1. Nb₂Ru₂Sb₂H (space group Cm, monoclinic), no spin: r2SCAN calculated band gap 0.1 eV
2. Cs₂SnO₂ (space group Pnma, orthorhombic): HSE06 calculated band gap 2.5 eV
3. ErNi₂Si₂ (space group P4/nmm, tetragonal): r2SCAN (remark: 4f levels left out) calculated band gap 0.0 eV
4. Ba₂P₇I (space group P2₁/m, monoclinic): an optimally tuned hybrid with spin-orbit coupling calculated band gap 2.6 eV
5. tin(II) fluoride (space group Fm3̄m, cubic): HSE06 calculated band gap 4.4 eV
6. Tl₂Cu₂ThSe₄ (space group C2/m, monoclinic): HSE06 calculated band gap 1.8 eV
7. KTlF₂ (space group P2₁/c, monoclinic): r2SCAN+rVV10 calculated band gap 3.8 eV
8. trisodium borate (space group P2₁/c, monoclinic): HSE06 calculated band gap 5.3 eV